| Formula | Space group | Case | Functional | Result |
|---|---|---|---|---|
| Ga2SeS | P-6m2 | -0.5% biaxial strain in the (0001) plane | HSE06@PBE | calculated E_g^dir 1.959 eV |
| LaBiAl2O6 | R32 | - | WC | hole effective mass m_h* harmonically averaged over directions 1.844 m_e |